rocksalt ScP [#225]
functional: optB88-vdW//rev-vdW-DF2
remark: not checked against measurements
formation enthalpy at 298 K including harmonic vibrational contributions, with solid Sc and black phosphorus as reference states: -1.614 eV atom⁻¹